Task: estimate the DFT (r2SCAN) result for LaTiRh2Zn [I-4m2].
Answer: E_f -0.67 eV/atom